DFT results

## low-density amorphous InGaZnO₄ (5.53 g/cm³), O atom (bonded to 1 In, 1 Ga and 1 Zn; 2.71 Å from the defect) at an O vacancy holding one H (charge +1; as H on metal; the missing O was bonded to 1 In, 1 Ga and 2 Zn; nearest metals Ga at 1.9 Å, Zn at 2.0 Å, In at 2.3 Å, Zn at 2.6 Å and Ga at 3.5 Å)
r2SCAN results
remark: not checked against measurements; a learned potential made the glass; without the cell's charged background, about 0.2 eV higher per unit of positive charge; with the core hole its sign may differ
ΔE_B(O 1s, initial state) with respect to the pristine-film O average: 0.27 eV
defect-induced initial-state shift in the O 1s binding energy of the same atom: 0.51 eV